{"formula": "ScLuS₂", "sg": "P3̄m1", "xc": "r2SCAN", "density of electronic states g(E) within roughly 0.4 eV on either side of the Fermi level [states/eV per atom]": 0.359}